Cl substituting for Sc at the Σ5 (310)[001] symmetric tilt grain boundary in L12 Al3Sc, 0.95 solute atoms per nm² by r²SCAN (remark: not checked against measurements) => energy of segregation from the same kind of site in bulk Al$_3$Sc to the most stable site (negative if bound) -1.96 eV